Simulation summary

At the PBEsol level, a neutral Ge-on-Si antisite defect (next to 1 Ge and 3 Sn) in ordered Sn0.5Ge0.25Si0.25 (space group #6) (pure-element reservoirs, 24-atom supercell) shows a defect formation enthalpy ΔH_f of -0.20 eV.

At the r2SCAN level, Zn4Be3Te7 (space group #160) shows a formation energy per atom of -0.49 eV per atom.

According to HSE06, a (100) slab of IrFeYSi2 (space group #119) (t_film = 6.0 Å) has a net spin moment of 0.57 μB/atom.

According to PET-OMat-S (machine-learned potential), Ga2Ni8Sb (space group #12) has an average volume per atom of 12.1 Å³/atom.

At the PBEsol level, a (001) slab of MnCaF6 (space group #225) (t_film = 4.0 Å) shows an EA of 5.77 eV.

At the r2SCAN level, a (100) slab of VTi2Si2 (space group #127) (t_film = 12.9 Å) (remark: doubtful) shows a WF of 4.03 eV.

According to r2SCAN, AgTbTe2 (space group #113) (remark: not the ground state) has a max. atomic spin moment m_s of 5.776 μ_B.

According to r2SCAN, Pt at the Ni position in NiCdC2O6 (space group #148) (sublattice concentration 1/7) has a M_tot per cell of 12 μ_B and a max. atomic spin moment m_s of 1.713 μ_B.